{"formula": "Pb4SnTe5", "sg": "R-3m", "xc": "rev-vdW-DF2", "calculated band-gap energy [eV]": 0.70, "measured": "Pb0.8Sn0.2Te (alloy, Fm-3m): band gap = 0.21 eV (300 K, p-type, electrolyte contact, near-surface region, capacitance-voltage extrapolation)"}
{"formula": "rhombohedral hafnium gallium oxide (Hf₂GaO)", "sg": "R3m, no. 160", "case": "at the lattice parameters of Ti₂GaO", "xc": "HISS", "calculated band-gap energy [eV]": 0.00}
{"formula": "monoclinic silver lead bromide (AgPb₂Br₅)", "sg": "C2/c, no. 15", "xc": "DFT-HSE06", "calculated band-gap energy [eV]": 3.04}
{"formula": "Cd4MgSe2Te3", "sg": "R3m", "xc": "DFT-r2SCAN", "calculated band-gap energy [eV]": 0.77}
{"formula": "orthorhombic PbSiO₄", "sg": "P222₁, no. 17", "xc": "HSE12", "calculated band-gap energy [eV]": 3.54}
{"formula": "chalcopyrite magnesium germanium arsenide", "case": "at the lattice parameters of MgSiAs₂", "xc": "PBE0@PBE", "calculated band-gap energy [eV]": 2.21}
{"formula": "rhombohedral Cd₄SSe₂Te", "sg": "R3m, no. 160", "xc": "mTASK", "calculated band-gap energy [eV]": 0.00}
{"formula": "rhombohedral YAgSeTe", "sg": "R3̄m, no. 166", "xc": "PBE0+SOC", "calculated band-gap energy [eV]": 2.69}